Computed values

Within r²SCAN+rVV10, cubic GaP(110)/rhombohedral Th3N4(01-15), fit 3 is found to have a work of interfacial separation of 1.34 J m⁻², a shortest interatomic distance across the interface of 1.91 Å and an interface dipole barrier of 1.23 eV.

Sc4CuBi2 [P-4m2] was studied in r²SCAN+rVV10, where its crystallographic density Dx equals 7.00 g/cm³, its decomposition energy ΔEd (compound minus competing phases) equals 166 meV per atom, its cohesive energy per atom equals 4.18 eV atom⁻¹ and its density of states at the Fermi level equals 0.52 per eV per atom.

hexagonal Ti(0001)/trigonal La2O3(0001) was studied in r²SCAN+rVV10, where its shortest interatomic distance across the interface equals 2.01 Å and its interface dipole barrier equals 2.63 eV.

Within r²SCAN+rVV10 with HSE06 band edges, a film of hexagonal C(0001) on cubic K3OI(100) (remark: this method failed a lab check: a barrier's change between two metals on one substrate) is found to have an n-type Schottky barrier height of 1.65 eV and a p-type Schottky barrier height of 0.703 eV.

Within r²SCAN+rVV10, 4H SiC(11-20)/rhombohedral B6O(01-12) is found to have a work of interfacial separation of 4.11 J m⁻², a shortest interatomic distance across the interface of 1.59 Å and an interface dipole barrier of 0.267 eV.

Within r²SCAN+rVV10 with HSE06 band edges, P-31c Ti3O(0001) on F-43m AlSb(111)B (remark: this method failed a lab check: a barrier's change between two metals on one substrate) is found to have an n-type Schottky barrier height of 1.31 eV and a p-type Schottky barrier height of 0.247 eV.

Within r²SCAN+rVV10 with HSE06 band edges, a film of cubic TiTc(100) on cubic SrS(100) (remark: this method failed a lab check: a barrier's change between two metals on one substrate) is found to have an n-type Schottky barrier height of 0.414 eV and a p-type Schottky barrier height of 3.00 eV.

Within r²SCAN+rVV10, tetragonal PbClF(001)/tetragonal CaHI(001) is found to have a work of interfacial separation of 0.326 J m⁻², a shortest interatomic distance across the interface of 3.74 Å and an interface dipole barrier of 0.464 eV.